Simulation summary

When HoPt3 in Pm-3m is calculated with r²SCAN, the mean Bader charge (Ho) is 1.71 e and the mean Bader charge (Pt) is -0.57 e.